PBEsol gives K₂NaZnF₆ (Fm-3m, cubic) a frequency of the lowest Γ-point optical mode (negative values denote imaginary frequencies) of -37.87 cm-1. PBEsol gives Ti₅MnIr₆ (P2/m, monoclinic) (remark: not the ground state) a frequency of the lowest Γ-point optical mode (negative values denote imaginary frequencies) of 52.77 cm-1. SevenNet-l3i5 (machine-learned potential) gives Sc₂SnN (R-3m, rhombohedral) a frequency of the lowest Γ-point optical mode (negative values denote imaginary frequencies) of 99.18 cm-1. PBEsol gives V₅Pt₄Ni (P4/mmm, tetragonal) a frequency of the lowest Γ-point optical mode (negative values denote imaginary frequencies) of 52.21 cm-1. MACE-MPA-0 (machine-learned potential) gives Fe₃RhPd₂ (Cmmm, orthorhombic) a frequency of the lowest Γ-point optical mode (negative values denote imaginary frequencies) of 113.7 cm-1. PET-OMAD-S (machine-learned potential) gives Ti₅Ru₄Rh (P4/mmm, tetragonal) a frequency of the lowest Γ-point optical mode (negative values denote imaginary frequencies) of 66.50 cm-1. PET-MAD-S 1.6 (machine-learned potential) gives LaAgF₄ (P4/mmm, tetragonal) a frequency of the lowest Γ-point optical mode (negative values denote imaginary frequencies) of 78.33 cm-1. AM05 predicts that MgYGe (I4/mmm, tetragonal) has a frequency of the lowest Γ-point optical mode (negative values denote imaginary frequencies) of 97.13 cm-1. PBEsol predicts that TiIr₂RhAl₄ (R-3m, rhombohedral) (remark: not the ground state) has a frequency of the lowest Γ-point optical mode (negative values denote imaginary frequencies) of 81.87 cm-1. PET-OMAD-S (machine-learned potential) predicts that YAu₈Al₂ (C2/m, monoclinic) has a frequency of the lowest Γ-point optical mode (negative values denote imaginary frequencies) of 34.20 cm-1. PBEsol gives IrBi₂ (C2/m, monoclinic) a frequency of the lowest Γ-point optical mode (negative values denote imaginary frequencies) of 56.40 cm-1. PET-OMAD-S (machine-learned potential) gives Pt₃SeTe₅ (P31m, trigonal) a frequency of the lowest Γ-point optical mode (negative values denote imaginary frequencies) of 53.16 cm-1. PBEsol gives Ti4Mo (P21/m) a frequency of the lowest Γ-point optical mode (negative values denote imaginary frequencies) of 79.72 cm-1. PET-OMAD-S (machine-learned potential) predicts that Ba₂AgCu (P2₁/m, monoclinic) has a frequency of the lowest Γ-point optical mode (negative values denote imaginary frequencies) of 48.26 cm-1. SevenNet-l3i5 (machine-learned potential) gives KAlS₂ (C2/c, monoclinic) a frequency of the lowest Γ-point optical mode (negative values denote imaginary frequencies) of 30.92 cm-1. PET-MAD-S 1.6 (machine-learned potential) predicts that Cd₆S₅Te (C2, monoclinic) has a frequency of the lowest Γ-point optical mode (negative values denote imaginary frequencies) of 42.14 cm-1. PET-MAD-S 1.6 (machine-learned potential) gives WMoC (Pca2₁, orthorhombic) a frequency of the lowest Γ-point optical mode (negative values denote imaginary frequencies) of 100.2 cm-1. PET-OMat-S (machine-learned potential) gives Ca2MgNi2 (Immm) a frequency of the lowest Γ-point optical mode (negative values denote imaginary frequencies) of 128.3 cm-1. PET-MAD-S 1.6 (machine-learned potential) gives BaSrBiAt (R3m) a frequency of the lowest Γ-point optical mode (negative values denote imaginary frequencies) of 36.26 cm-1. PET-OMat-S (machine-learned potential) gives Ca₂LaY (P4mm, tetragonal) a frequency of the lowest Γ-point optical mode (negative values denote imaginary frequencies) of 73.90 cm-1. EAM (force field) gives TiPdAu₂ (Pmmn, orthorhombic) a frequency of the lowest Γ-point optical mode (negative values denote imaginary frequencies) of 53.45 cm-1. PBEsol predicts that ordered BaSn₀.₅Ge₀.₅ (Amm2, orthorhombic) has a frequency of the lowest Γ-point optical mode (negative values denote imaginary frequencies) of 65.29 cm-1. PBEsol gives V₇W₆ (R-3m, rhombohedral) a frequency of the lowest Γ-point optical mode (negative values denote imaginary frequencies) of 77.63 cm-1. SevenNet-0 (machine-learned potential) predicts that Cu₂GeS₃ (Cmc2₁, orthorhombic) has a frequency of the lowest Γ-point optical mode (negative values denote imaginary frequencies) of 57.70 cm-1.